- tetragonal TiIr2Cu (space group #123): MS-PBEl (remark: doubtful: it includes the strain energy of another functional's geometry) enthalpy of formation -0.53 eV per atom
- orthorhombic GeScBiS2Te2 (space group #44), (1,1) superlattice: DFT-r2SCAN enthalpy of formation -0.65 eV per atom
- orthorhombic Rh5Pb (space group #65): DFT-PBEsol enthalpy of formation 0.08 eV per atom
- RuWO4 (space group Cmmm), 1 + 1 superlattice: RPA@r²SCAN enthalpy of formation -1.57 eV per atom
- hexagonal Al2SbAs (space group #187), (1,1) superlattice: r²SCAN+D3(BJ) (remark: doubtful: it includes the strain energy of another functional's geometry) enthalpy of formation -0.11 eV per atom
- SrCaCo4Ga4 (space group P2/c), 2 + 2 superlattice: r²SCAN+rVV10 enthalpy of formation -0.14 eV per atom
- tetragonal La2Ir3NiP4 (space group #115): MACE-MPA-0 (machine-learned potential) enthalpy of formation -1.01 eV per atom
- SrPt3B (space group P4mm): DFT-r2SCAN enthalpy of formation -0.68 eV per atom
- orthorhombic HfTi2AlN (space group #63): DFT-HSE06 enthalpy of formation -1.05 eV per atom
- tetragonal SrCaRh2O2 (space group #115), (1,1) superlattice: TM (remark: doubtful: it includes the strain energy of another functional's geometry) enthalpy of formation -1.22 eV per atom
- tetragonal BaCaAu6Ga2 (space group #99), (1,1) superlattice: MACE-MPA-0 (machine-learned potential) enthalpy of formation -0.53 eV per atom
- MgNb2C (space group R-3m): PET-MAD-S 1.6 (machine-learned potential) enthalpy of formation -0.38 eV per atom